Simulation summary

| formula | method | remark | log10 of the compensating charge per cm³ |
|---|---|---|---|
| WS2 (dopant: Nb, doping density: 10^20.7/cm³, growth: 400 °C at anion share 0) | r2SCAN | an upper limit | 12 |